DFT results

In0.6875Al0.0625Ga0.25As/InP on InP(110) by HSE06 with spin–orbit coupling → electron barrier from the first layer into the second 0.278 eV, hole barrier from the first layer into the second 0.475 eV, calculated first layer's gap 0.631 eV, calculated second layer's gap 1.384 eV
Fd-3m PrMg2(100) on P-4m2 AlGaAs2(001) [zincblende (100)] by r²SCAN+rVV10 (remark: this method failed a lab check: work of separation) → work of separation 1.95 J/m²